C12H17NS2 (P21)
functional: r2SCAN+rVV10
formation enthalpy: -0.1 eV per atom

Fe2NiPt4Cu (P4mm)
functional: r²SCAN
formation enthalpy: -0.3 eV per atom